First-principles data

* Ga4AlSb5 (Imm2): DFT-PBEsol (remark: without LO-TO splitting) highest-frequency Γ mode without LO–TO splitting 314 cm^-1
* ordered Ba1.5Sr0.5MgS3 (Cm): DFT-r2SCAN (remark: without LO-TO splitting) highest-frequency Γ mode without LO–TO splitting 312 cm^-1
* FeCo4Ge3 (P4/mmm): DFT-HSE06 (remark: without LO-TO splitting) highest-frequency Γ mode without LO–TO splitting 291 cm^-1
* ordered AuBr1.5Cl0.5 (Pm): DFT (LDA) (remark: doubtful: it relaxed to a cell whose proportions differ from the given one's by over 8%; without LO-TO splitting) highest-frequency Γ mode without LO–TO splitting 232 cm^-1
* A15 V3Ir, +2.4% equibiaxial strain in (111): DFT-PBEsol (remark: without LO-TO splitting) highest-frequency Γ mode without LO–TO splitting 318 cm^-1
* rutile SnO2 (P42/mnm), +1.6% uniaxial strain along [110]: BEEF-vdW (remark: without LO-TO splitting) highest-frequency Γ mode without LO–TO splitting 690 cm^-1 [observed: unstrained SnO2 (rutile, P42/mnm): highest zone-centre phonon = 782 cm⁻¹ (single crystal, B2g, Raman active)]
* KSnH (Ama2), -3% biaxial (001) strain at constant perpendicular cell length: DFT (LDA) (remark: without LO-TO splitting) highest-frequency Γ mode without LO–TO splitting 1504 cm^-1
* XeF2 (I4/mmm): DFT (LDA) (remark: without LO-TO splitting) highest-frequency Γ mode without LO–TO splitting 495 cm^-1
* NbSn3S8 (P-3m1): r2SCAN+D3(BJ) (remark: without LO-TO splitting) highest-frequency Γ mode without LO–TO splitting 342 cm^-1
* Mg2GeSe4 (Fd-3m), under an applied pressure of 3 GPa: DFT-r2SCAN (remark: without LO-TO splitting) highest-frequency Γ mode without LO–TO splitting 341 cm^-1
* ZrMoSi2 (Pmm2): DFT-PBEsol (remark: without LO-TO splitting) highest-frequency Γ mode without LO–TO splitting 402 cm^-1
* HfV2MoO6 (R3): PET-OMat-S (machine-learned potential) (remark: without LO-TO splitting) highest-frequency Γ mode without LO–TO splitting 676 cm^-1